Nb on Hf's site next to a vacancy of O in monoclinic HfO2 in P21/c (in its lowest form at each charge) was studied in HSE06 (remark: the supercell may bias an open shell's anisotropy; not checked against measurements), where its thermodynamic transition level ε(+1/0) relative to the valence band maximum at a hydrostatic volumetric strain of -1.5% equals 3.905 eV, its thermodynamic transition level ε(+1/0) relative to the valence band maximum at a hydrostatic volumetric strain of +1.5% equals 3.866 eV, its (+1/0) charge transition level above the VBM at -2% biaxial strain in the (001) plane equals 4.047 eV, its (+1/0) charge transition level above the VBM at +2% biaxial strain in the (001) plane equals 3.774 eV, its Fermi level above EV at which the stable charge state changes between +1 and 0, at -1% strain under uniaxial stress along [100] equals 3.921 eV and its Fermi level above EV at which the stable charge state changes between +1 and 0, at +1% strain under uniaxial stress along [100] equals 3.835 eV.
Mo(acac)3* ⟶ Mo(CH3C(O)CC(CH3)O)(acac)2* + H* over Mo(110) at a precoverage of 3.4 C2H5 nm⁻² (1.75 nm² cell, acac: acetylacetonate) was studied in r2SCAN+rVV10//rev-vdW-DF2 (remark: the same calculation in rev-vdW-DF2 missed its lab check on clean surfaces' barriers), where its barrier height from the adsorbed reactant to the transition state equals 0.22 eV, its ETS − E(gas-phase reactant) equals -3.83 eV and its ΔEa,app (covered − clean), with gas-phase reference states equals 2.58 eV.
The point defect Ru_Ti in rutile titania in #136 (charge +3, spin 1/2, about Cs symmetry, nucleus: O with 1 Ru at 1.84 Å and 2 Ti at 2.11 to 2.14 Å, 1.84 Å from the atom with the most spin, mean of 4 alike) was studied in DD-PBE0 on HSE06 geometries, where its isotropic ¹⁷O HFCC equals -1.60 MHz, its anisotropic ¹⁷O hyperfine coupling constant b (A∥ = a + 2b) equals -15.8 MHz, its ¹⁷O quadrupole coupling constant equals -3.64 MHz and its site spin magnetisation (Voronoi-cell integration) equals 0.067 electrons.
Within PBEsol, zirconium diboride in #191 (AlB2 structure, under uniaxial tensile stress along [10-10]) (remark: the same calculation in r2SCAN missed its lab check) is found to have a tensile σ_ideal (first true-stress peak) of 34.3 GPa.